First-principles data

tetragonal chromium tantalum niobium fluoride (Cr2TaNbF12) (No. 139)
functional: vdW-DF2
remark: doubtful: it includes the strain energy of another functional's geometry
energy of mixing from CrTaF6 and CrNbF6 in the P4/mmm structure: -12.18 meV/atom